Computed values

Crystal	Theory	Remark	Result
hexagonal C (0001) on top of rhombohedral NiBr2 (0001)	r2SCAN+rVV10 with HSE06 band edges	this method failed a lab check: a barrier's change between two metals on one substrate	electron Schottky barrier 1.06 eV; hole Schottky barrier 2.22 eV
amorphous ZrO2/crystalline Hf3Nb interface, interfacial oxygen 4.5 nm⁻²	r2SCAN meta-GGA	a learned potential made the glass; this method failed its lab check	effective work function of the metal on the dielectric 3.492 eV
1L-ZrS2/W (111) interface	r2SCAN+rVV10	the sheet didn't stay whole	unrelaxed interfacial cleavage energy 2.585 J/m^2; interface distance d 1.627 Å; WF of the contact 4.202 eV; vacuum level with the sheet relative to that without it 0.991 eV
amorphous HfO2/crystalline HfMo interface, interfacial oxygen 4.5 nm⁻²	r2SCAN meta-GGA	a learned potential made the glass; this method failed its lab check	effective work function of the metal on the dielectric 3.715 eV
YAlO3 (100) (orthorhombic perovskite structure)/CuPd (110) interface	r2SCAN+rVV10	this method failed a lab check: a work of adhesion's change between two substrates	interface separation energy 1.39 J/m^2; adhesion work (no more than twice the surface energy of the metal) 1.39 J/m^2; equilibrium wetting angle θeq 107 degrees
orthorhombic Te2SO7 (010)/TiO2 (100) (P42/mnm)	r2SCAN+rVV10 with HSE06 band edges	-	valence band offset (Te2SO7 relative to TiO2) -1.83 eV; conduction band offset (Te2SO7 relative to TiO2) -0.38 eV
amorphous Hf0.7Si0.3O2 on Ge	r2SCAN with hybrid band edges	a learned potential made the glass; this method failed its lab check	CBO (Hf0.7Si0.3O2 relative to Ge) 3.202 eV; VBO (hole barrier) 3.081 eV
ScIn3/ZnO (0001)	r2SCAN with HSE06 band edges	this method failed its lab check	electron Schottky barrier -0.15 eV; hole Schottky barrier 2.65 eV